First-principles data

crystal, case, theory, remark, "E_B(Al 2p3/2) (adsorbate-free surface E_vac = 0, calibrated to one experimental line) [eV]"
hydroxylated α-Al2O3(0001) slab carrying 15.3 bridging OH groups per square nanometer of surface, "Al atom (bonded to Cl, and to O of the surface) of intact adsorbed AlCl, adsorbate coverage of 0.73 per nm²", HSE06 ΔSCF on r2SCAN+rVV10 geometries, "its lab check passed, but had no case like this; partly dissociated, with a bond stretched by over 18%; its calibration, in a metal, may not carry over", 77.58